DFT results

formula; symmetry; case; functional; remark; result
B4NP2As; R3m; -; MGGAC; -; mean electron mass 0.32 electron masses
GaAl3P2Bi2; R3m; -; DFT-r2SCAN; -; lowest optical phonon at the zone centre (negative if imaginary) 31.25 cm⁻¹
Ni2AgCuIn2; P3m1; -1% biaxial strain in the (11-20) plane; AM05; -; density of states within about 0.2 eV of the Fermi level 0.475 states/eV per atom
monoclinic Si₂S₃O; C2; +1% biaxial strain parallel to (010); HSE12s; -; lowest optical phonon at the zone centre (negative if imaginary) 101.2 cm⁻¹
rhombohedral InK₃Cl₆; R3̄; -; PET-OMAD-S (machine-learned potential); -; "elastic constant C44 5.70 GPa; Poisson's ratio (Hill average) 0.343; longitudinal speed of sound in a polycrystal 3.129 km/s; transverse speed of sound in a polycrystal 1.530 km/s; elastic Debye temperature 163.9 K"
BeCdZn2Se4; Cm; -; PET-MAD-S 1.6 (machine-learned potential); -; "shear modulus (Hill average) 28.13 GPa; Young's modulus (Hill average) 72.86 GPa; Poisson's ratio (Hill average) 0.295; longitudinal speed of sound in a polycrystal 4.312 km/s; transverse speed of sound in a polycrystal 2.324 km/s; elastic Debye temperature 273.0 K"
cubic ordered Ba₀.₅Sr₀.₅FeN₃; Fm3̄m; -; PBEsol+DMFT; -; "largest lasting moment of a d shell in the paramagnet 0.577 μB; largest instantaneous moment of a d shell 1.852 μB; mass enhancement of the quasiparticles 1.344"
monoclinic C₂HgN₂S₂; C2/m; under 2 GPa; optPBE-vdW; -; lowest optical phonon at the zone centre (negative if imaginary) 32.29 cm⁻¹
rhombohedral Cu₂InSb; R3̄m; -; DFT-HSE06; doubtful: it relaxed to a cell whose proportions differ from the given one's by over 8%; "density of states within about 0.2 eV of the Fermi level 0.307 states/eV per atom; mean Fermi velocity 11.77 10⁵ m/s; elastic constant C11 99.00 GPa; elastic constant C12 44.12 GPa; elastic constant C13 36.68 GPa; elastic constant C33 53.36 GPa"
monoclinic CoAgSe₂; C2/m; -; DFT-PBEsol; -; highest zone-centre vibration of the computed cell 307.9 cm⁻¹
orthorhombic SnPdSb₂; Cmmm; -; DFT-PBEsol; -; "transverse speed of sound in a polycrystal 1.557 km/s; elastic Debye temperature 181.1 K"
TiIrGe; P-6m2; -; SevenNet-0 (machine-learned potential); -; volume 15.2 Å³ per atom